Calculated properties

AgSnGaF6 [P312] / HSE06 / computed band gap E_g: 4.19 eV
LaCo2Sb2 [Fmmm] / PBEsol / net spin moment: 0.33 μB per atom
dicobalt nitride [Pnnm], (001) biaxial strain, ε = +2.4% / LDA (VWN) / N(E) within ~0.2 eV of E_F: 0.898 states/eV per atom
MoPt [Pmma], applied [010]–[001] shear of +2.4% / LDA / computed band gap E_g: 0.00 eV
TaMo4 [I4/m], (001) plane strained biaxially by +3.6%, remaining dimensions unchanged / HSE06 / N(E) within ~0.2 eV of E_F: 0.402 states/eV per atom / elastic strain energy: 77.97 meV atom⁻¹ / average in-plane normal stress (+ tensile, − compressive): 20.07 GPa
ordered Sn0.2Si0.7Ge0.1 [Cm] / HSE06 / formation energy: 0.09 eV atom⁻¹
Li9BiSb2 [Immm] / PBEsol / longitudinal acoustic velocity (polycrystalline average): 4.068 km/s / v_t (polycrystal): 2.533 km/s / Θ_D (elastic): 320.1 K
VFeRhPt [Pmmm], +0.5% uniaxial strain along [001] / PET-OMat-S (machine-learned potential) / lowest zone-center optical phonon frequency (negative if imaginary): 97.04 cm⁻¹
CaMn2NAs [Cmcm] / r2SCAN / computed smallest valence-to-conduction band gap at the same k-point: 0.643 eV
anti-CdI2-type dititanium oxide, applied [11-20]–[1-100] shear of +1.5% / PBEsol / N(E) within ~0.2 eV of E_F: 0.363 states/eV per atom / ⟨v_F⟩: 3.675 10⁵ m/s / elastic strain energy: 1.085 meV atom⁻¹ / shear stress: 1.953 GPa
In4AsBi3 [P-43m] / r2SCAN (remark: without LO-TO splitting) / highest-frequency Γ mode without LO–TO splitting: 182 cm⁻¹
MgMnCo2 [P4/mmm], (001) biaxial strain, ε = -2.25% / HSE06 (remark: doubtful: it relaxed to a cell whose proportions differ from the given one's by over 8%; without LO-TO splitting) / highest-frequency Γ mode without LO–TO splitting: 254 cm⁻¹
InSbF6 [C2/m] / r2SCAN / mean atomic volume: 17.9 Å³ per atom
Cr8Al3B [P422], on the lattice of W8Al3B / PBEsol (remark: without LO-TO splitting) / highest-frequency Γ mode without LO–TO splitting: 566 cm⁻¹
Sc3BiSeTe5 [Cm], (100) biaxial strain, ε = +1% / vdW-DF2 / mean atomic volume: 34.4 Å³ per atom
Ca4GeP [P4/mmm] / r2SCAN / N(E) within ~0.4 eV of E_F: 0.359 states/eV per atom
Ni3ZnC [Pm-3m] / HSE06 / N(E) within ~0.4 eV of E_F: 0.534 states/eV per atom
Mo3RuCN3 [Pm] / r2SCAN / lattice parameter a: 4.984 Å / cell length b: 2.872 Å / c lattice constant: 5.718 Å / ρ: 9.001 g/cm³ / average nearest-neighbor distance ⟨d_NN⟩: 2.071 Å / β (conventional cell): 93.24 deg
rhombohedral CaC6 / HSE06 / N(E) within ~0.2 eV of E_F: 0.177 states/eV per atom
ordered Hg0.6Zn0.4Te [I-4m2] / r2SCAN (remark: without LO-TO splitting) / highest-frequency Γ mode without LO–TO splitting: 179 cm⁻¹
Hf3SSe3Te2 [P3m1] / r2SCAN (remark: doubtful: it includes the strain energy of another functional's geometry) / formation energy: -1.40 eV atom⁻¹
InGa3P4 [Pmm2] / PBEsol / formation energy: -0.34 eV atom⁻¹
InAl2 [I4/mmm] / r2SCAN / mean atomic volume: 19.3 Å³ per atom
AlSBr [Pmn21] / MACE-MPA-0+D3(BJ) (machine-learned potential) / mean atomic volume: 27.0 Å³ per atom